At the GGA-PBEsol level, CaGeO₃ wollastonite (#2) ((001) biaxial strain, ε = +1.6%) shows an electron effective mass m* of 0.44 m₀.

According to HLE17, HgPb₄SSe₄ (#87) has an electron effective mass m* of 0.23 m₀.

According to TM, SrReF₆ (#166) (using the BaReF₆ cell parameters) (remark: doubtful) has an electron effective mass m* of 5.17 m₀.

At the mBJ level, 15R-SiC (#160) (-1.6% axial strain in the [11̄00] direction) shows an electron effective mass m* of 0.39 m₀. Measurements on unstrained SiC (15R, R3m) find an electron mass of 1 m_e.

According to r²SCAN+D3(BJ), Se₂S (#4) (at a pressure of 4 GPa) has an electron effective mass m* of 0.30 m₀.

According to rVV10, Bi₂SbGaS₆ (#160) (at a pressure of 3 GPa) (remark: doubtful: the gap is so narrow that the bands may be inverted) has an electron effective mass m* of 0.22 m₀.

According to HSE06+D3, C₆H₁₁AuCl₂S₃ (#19) (-1% axial strain in the [001] direction) has an electron effective mass m* of 2.12 m₀.

According to r²SCAN, Cd2HgBeTe4 (Cm) has an electron effective mass m* of 0.09 m₀.

At the r²SCAN level, α-PbO2-type SnO2 (Pbcn) (-3% biaxial strain in the (100) plane) shows an electron effective mass m* of 0.22 m₀. When unstrained SnO2 (P42/mnm) is measured, the electron mass is 0.3 m_e (density-of-states).

According to r²SCAN, ScTaO₄ (#88) (at a pressure of 20 GPa) has an electron effective mass m* of 1.70 m₀.

At the PBEsol+D3(BJ) level, Li₂O (#62) (-1.5% axial strain in the [001] direction) (remark: doubtful: the differences between the cells may be largely numerical noise or rounding) shows an electron effective mass m* of 0.77 m₀.

At the GGA-PBEsol level, LiMgFeO₃ (#44) (-1.5% axial strain in the [001] direction) (remark: doubtful: it relaxed to a cell whose proportions differ from the given one's by over 8%) shows an electron effective mass m* of 2.53 m₀.

At the r²SCAN level, Cd2ZnS2Se (Cmc21) shows an electron effective mass m* of 0.14 m₀.

At the DFT-LDA level, C₁₀H₁₀Cl₂CdN₆O₂ (#2) (remark: doubtful) shows an electron effective mass m* of 4.51 m₀.

According to TASK, Au₃VSSe₃ (#160) (remark: doubtful) has an electron effective mass m* of 1.63 m₀.

At the GGA-PBEsol level, ordered Mg₀.₅Hg₀.₅SnP₂ (#82) shows an electron effective mass m* of 0.06 m₀.

At the r²SCAN level, delafossite AgAlO₂ (#166) (+0.75% axial strain in the [112̄0] direction) shows an electron effective mass m* of 0.52 m₀.

According to r²SCAN, C₁₄H₁₄N₄O₄ (#2) (remark: doubtful) has an electron effective mass m* of 4.15 m₀.

According to mTASK, Au₂CdSiS₂Se₂ (#5) has an electron effective mass m* of 0.29 m₀.

According to DFT-LDA, SiSe₂ (#164) (remark: doubtful: the gap is so narrow that the bands may be inverted) has an electron effective mass m* of 0.28 m₀.

According to rev-vdW-DF2, WMo2Se6 (P-6m2) (+1.5% biaxial strain in the (0001) plane) (remark: doubtful) has an electron effective mass m* of 0.63 m₀.

At the LAK level, SrZrN₂ (#122) (at a pressure of 6 GPa) shows an electron effective mass m* of 0.74 m₀.

According to SCAN+rVV10, Li₂HgGeS₂Se₂ (#42) ((001) biaxial strain, ε = +2%) has an electron effective mass m* of 0.18 m₀.

According to r²SCAN+D3(BJ), C₁₇H₂₂B₁₀ (#2) (at a pressure of 0.5 GPa) (remark: doubtful) has an electron effective mass m* of 4.59 m₀.

According to rVV10, C₂H₆Zn (#14) has an electron effective mass m* of 1.08 m₀.

According to HSE, Mg₂In₂O₅ (#194) has an electron effective mass m* of 0.29 m₀.

At the HSEsol level, C₄H₁₀Br₂CuN₁₀ (#2) (remark: doubtful) shows an electron effective mass m* of 7.19 m₀.

According to r²SCAN, ordered Mg₀.₂₅Cd₀.₂₅Zn₀.₂₅Hg₀.₂₅Te (#25) (-2% axial strain in the [010] direction) has an electron effective mass m* of 0.10 m₀.

According to mTASK, ordered InP₀.₄As₀.₂Sb₀.₄ (#119) has an electron effective mass m* of 0.04 m₀.

According to r²SCAN+D4, C₁₄H₁₂O₈S₄ (#2) (+1% axial strain in the [001] direction) has an electron effective mass m* of 3.19 m₀.

At the DFT-LDA level, NaZnF₃ (#161) shows an electron effective mass m* of 0.46 m₀.

According to HSE, AlN (#216) (at a pressure of 3 GPa) has an electron effective mass m* of 0.36 m₀.